orthorhombic Pd₁₄CuBi (space group Amm2, orthorhombic), neutral Pd-site vacancy (site 3 of 7), 32-atom cell, from the pure elements
functional: r2SCAN+SOC
formation energy: 1.00 eV

ScHf5N6 (space group C2/m), neutral Sc-on-Hf antisite (site 2 of 3), 36-atom cell, from the pure elements
functional: HSE
remark: doubtful: it includes the strain energy of another functional's geometry
formation energy: -1.00 eV

Hf3ZrSe7Te (space group P3m1), neutral Hf vacancy (site 2 of 3), 36-atom cell, from the pure elements
functional: MACE-MPA-0 (machine-learned potential)
remark: doubtful: it includes the strain energy of another functional's geometry
formation energy: 7.02 eV

Sn5Ge7 (space group P2), neutral Sn vacancy (site 2 of 4), 24-atom cell, Sn-rich
functional: r²SCAN
formation energy: 2.61 eV

Ca2Pt3Zn (space group R-3m), neutral N interstitial, 24-atom cell, from the pure elements
functional: PET-OMat-S (machine-learned potential)
formation energy: 1.79 eV

trigonal Y₃PdAuAgIn₃ (space group P3, trigonal), neutral Y-site vacancy, 27-atom cell, from the pure elements
functional: r2SCAN+D3(BJ)
remark: doubtful
formation energy: 3.32 eV

Ga3Al3P4As2 (space group Cm), neutral P-on-Al antisite (next to 1 As and 3 P), 36-atom cell, from the pure elements
functional: PET-OMat-S (machine-learned potential)
formation energy: 2.84 eV

rhombohedral Sr₂Rh₃Zn (space group R3̄m, rhombohedral), neutral Zn-site vacancy, 24-atom cell, from the pure elements
functional: r²SCAN
formation energy: 2.27 eV

Ga5AlAsSb5 (space group Pm), neutral F interstitial, 24-atom cell, from the pure elements
functional: HSE
remark: doubtful: it includes the strain energy of another functional's geometry
formation energy: -1.98 eV

tetragonal Cu₈P (space group I4/mmm, tetragonal), neutral Cu-site vacancy (next to 11 Cu and 1 P), 27-atom cell, P-rich
functional: GGA-PBEsol
formation energy: 1.09 eV

cubic W₃Ge (space group Pm3̄n, cubic), neutral W antisite on the Ge site, 32-atom cell, W-rich
functional: r²SCAN
formation energy: 0.82 eV

orthorhombic InAlB₂N₄ (space group Pmm2, orthorhombic), neutral B-site vacancy, 32-atom cell, from the pure elements
functional: r²SCAN
formation energy: 4.83 eV

trigonal Hf₃Zr₂TaN₆ (space group P3m1, trigonal), neutral Ta antisite on the Hf site (site 3 of 3), 48-atom cell, from the pure elements
functional: HSE
remark: doubtful: it includes the strain energy of another functional's geometry
formation energy: 1.35 eV

orthorhombic RuRh₂NiAl₄ (space group Amm2, orthorhombic), neutral Al-site vacancy (site 1 of 2), 32-atom cell, from the pure elements
functional: GGA-PBEsol
formation energy: 2.86 eV

Pt3Ag (space group P-6m2), neutral N interstitial, 36-atom cell, Pt-rich
functional: r²SCAN
formation energy: 2.90 eV

tetragonal Mg₃Ga₂Si₃N₈ (space group P4̄, tetragonal), neutral Ga-site vacancy (site 1 of 2), 32-atom cell, from the pure elements
functional: r2SCAN+D3(BJ)-ATM
remark: doubtful: it includes the strain energy of another functional's geometry
formation energy: 7.76 eV

tetragonal Fe₂GaSi (space group P4/mmm, tetragonal), neutral N interstitial, 32-atom cell, from the pure elements
functional: r²SCAN
formation energy: 0.67 eV

Sn3S4Se2, neutral Se vacancy in a sheet, 27-atom cell, from the pure elements
functional: r²SCAN
formation energy: 1.69 eV

orthorhombic MnFeAl₁₂ (space group Amm2, orthorhombic), neutral H interstitial, 28-atom cell, from the pure elements
functional: GGA-PBEsol
formation energy: 0.21 eV

trigonal LaRh₂P₂ (space group P3₂21, trigonal), neutral interstitial P, 30-atom cell, from the pure elements
functional: HSE
remark: doubtful: it includes the strain energy of another functional's geometry
formation energy: 1.30 eV

triclinic SnSi₆C₂Ge₅ (space group P1, triclinic), neutral C-site vacancy (next to 3 Si and 1 Sn), 28-atom cell, from the pure elements
functional: r²SCAN
formation energy: -0.35 eV

orthorhombic NaNpCO₅ (space group Pmn2₁, orthorhombic), neutral O-site vacancy (site 4 of 4), 32-atom cell, from the pure elements
functional: r²SCAN
remark: doubtful: it includes the strain energy of another functional's geometry
formation energy: 4.81 eV

monoclinic HfSi₂O₆ (space group C2/c, monoclinic), neutral Si antisite on the Hf site, 36-atom cell, from the pure elements
functional: MACE-MPA-0 (machine-learned potential)
formation energy: 4.47 eV

tetragonal FrMnSb (space group P4/nmm, tetragonal), neutral interstitial Fr, 24-atom cell, from the pure elements
functional: HSE
remark: doubtful: it includes the strain energy of another functional's geometry
formation energy: 3.53 eV

triclinic BiInSb₂Te₆ (space group P1, triclinic), neutral Te-site vacancy (site 6 of 6), 30-atom cell, from the pure elements
functional: r2SCAN+D3(BJ)
formation energy: 1.85 eV

orthorhombic W₂VReS₈ (space group Pmm2, orthorhombic), neutral W-site vacancy (site 2 of 2), 24-atom cell, from the pure elements
functional: DFT-LDA
remark: doubtful: it includes the strain energy of another functional's geometry
formation energy: 6.70 eV

Sc3Pt2Au (space group P4/mmm), neutral Sc-on-Pt antisite, 24-atom cell, from the pure elements
functional: MACE-MPA-0 (machine-learned potential)
formation energy: 2.65 eV

Hf2TiCrN4 (space group I-4m2), neutral Cr-on-Ti antisite, 32-atom cell, from the pure elements
functional: N12
remark: doubtful: it includes the strain energy of another functional's geometry
formation energy: 2.67 eV

monoclinic Sc₄In₂AlN₇ (space group Cm, monoclinic), neutral In-site vacancy (site 2 of 2), 42-atom cell, from the pure elements
functional: HSE
remark: doubtful: it includes the strain energy of another functional's geometry
formation energy: 5.90 eV

Sr2LaRh4Sb3 (space group P-4m2), neutral Sb vacancy (4-fold site), 30-atom cell, from the pure elements
functional: r2SCAN+SOC
remark: doubtful: it includes the strain energy of another functional's geometry
formation energy: 3.23 eV

orthorhombic InGa₃As₄ (space group Pmm2, orthorhombic), neutral As antisite on the In site, 32-atom cell, from the pure elements
functional: PET-OMat-S (machine-learned potential)
formation energy: 1.48 eV

Hf3NbV8 (space group Cm), neutral H interstitial, 36-atom cell, from the pure elements
functional: r²SCAN
remark: doubtful: the cells may differ in a second way, such as a distortion that only some of them made, so their differences needn't come from the stated change
formation energy: -1.05 eV